We ran r2SCAN+rVV10 with HSE06 band edges on Sb on Sn's site in SnF4 in I4/mmm and found that its emission width at 300 K (hole capture at charge 0) is 0.85 eV.
We ran r2SCAN with HSE06 band edges on Mn substituting for Sc in triclinic SrSc2(SeO3)4 in P-1 (1e Wyckoff site, (x, y, z) = (0.5, 0.5, 0)) (remark: further charges may be stable) and found that its emission width at 300 K (hole capture at charge -1) is 0.75 eV.
We ran r2SCAN with HSE06 band edges on N substituting for O in M-terbium orthotantalate (8f site, fractional coordinates 0.24, 0.47, 0.21) and found that its emission width at 300 K (electron capture at charge 0) is 0.67 eV.
We ran hybrid DFT (HSE06) on Ta on Zr's site in HfZrO4 in Cmmm and found that its emission width at 300 K (hole capture at charge 0) is 0.76 eV.
We ran r2SCAN with HSE06 band edges on V on Ca's site in Sr3CaO4 in Cmmm and found that its emission width at 300 K (hole capture at charge +1) is 0.69 eV.
We ran r2SCAN with HSE06 band edges on La substituting for Sr in orthorhombic strontium rhodium tantalum oxide (Sr4RhTaO8) in Cmmm (Wyckoff position 4i (0, 0.35, 0)) and found that its emission width at 300 K (hole capture at charge 0) is 0.70 eV.
We ran r2SCAN with HSE06 band edges on a substitutional Cr atom in germanium (remark: further charges may be stable) and found that its emission width at 300 K (electron capture at charge 0) is 0.22 eV.
When Na vacancy in RbNa2BO3 in Pmmn is calculated with r2SCAN with HSE06 band edges (remark: further charges may be stable), the emission width at 300 K (electron capture at charge 0) is 0.78 eV.
We ran r2SCAN+rVV10 with HSE06 band edges on N on Se's site in La3CuSnSe7 in P63 (site 2b at 1/3 2/3 0.19) (remark: further charges may be stable) and found that its emission width at 300 K (electron capture at charge 0) is 0.30 eV.
We ran r2SCAN with HSE06 band edges on a Ca interstitial in orthorhombic calcium titanium oxide (CaTi2O5) in Pbam (remark: further charges may be stable) and found that its emission width at 300 K (hole capture at charge +1) is 0.56 eV.
We ran r2SCAN+rVV10 with HSE06 band edges on N on O's site in Pb(OH)Cl in C2/m and found that its emission width at 300 K (electron capture at charge 0) is 0.49 eV.
We ran r2SCAN with HSE06 band edges on F substituting for O in pseudowollastonite (monocalcium silicate) in C2/c (8f site, fractional coordinates 0.15, 0.15, 0.19) and found that its emission width at 300 K (hole capture at charge -1) is 0.94 eV.